Simulation summary

Formula  System  Functional  Remark  Result
methylated amorphous SiO2 (a model of SiOCH), with 2.8 Si-CH3 and 1.4 OH per nm², carrying the product of O-H* + Ru(C6H6)(chd) → O-Ru(C6H6)(chd·H)*  reaction Ru(C6H6)(chd·H)* + H2 → RuH(C6H6)* + chd·H2, 1.45 nm² cell, gas at 10 Pa  transition-state theory on HSE06-D3(BJ)//r2SCAN+rVV10  not checked against measurements; a lower path may exist; an unconfirmed saddle; one patch of a glass that a learned potential made; the saddle may be that of another motion; the slab may have a lower form; with estimated vibrations  log10 of the net rate per site in s⁻¹, ignoring competing reactions (150 °C) -12.8; log10 of the net rate per site in s⁻¹, ignoring competing reactions (250 °C) -9.5; log10 of the net rate per site in s⁻¹, ignoring competing reactions (350 °C) -7.3; log10 of the net rate per site in s⁻¹, ignoring competing reactions (450 °C) -5.6
amorphous Si3N4 with 4.3 NH2 and 4.3 NH per nm²  reaction Ru(dmbd)(CO)3 → RuC9H10O3(NH2)* (in which the surface's Si-N bond parts, with what it took from the surface in brackets; Ru(dmbd)(CO)3 = tricarbonyl(2,3-dimethylbutadiene)ruthenium) at a full inhibitor layer of acetic acid (bound by AcOH + NH2* → C2H3O2* + NH3; 4.3 per nm²), 1.16 nm² cell, gas at 10 Pa  transition-state theory on ωB97M-V//r2SCAN+rVV10  not checked against measurements; its edge-sharing tetrahedra may be unusually reactive; one patch of a glass that a learned potential made; the slab has a lower form; with estimated vibrations  log10 of the net rate per site in s⁻¹, ignoring competing reactions (150 °C) -15.9; log10 of the net rate per site in s⁻¹, ignoring competing reactions (250 °C) -13.5; log10 of the net rate per site in s⁻¹, ignoring competing reactions (350 °C) -12.6